First-principles data

Ru(C₃H₄N₂)(OH)(H₂O)₄⁺ (aq), octahedral, singlet, ligand bound by 1 ring N, protonated at ring N; ligand, in any protonation state: pyrazole; B3LYP-D4/C-PCM with no outer waters; ruthenium–ring nitrogen bond length 2.024 Å; Ru–OH bond length 2.086 Å; shortest ruthenium–water bond length 2.147 Å; largest Ru–O_w bond distance 2.203 Å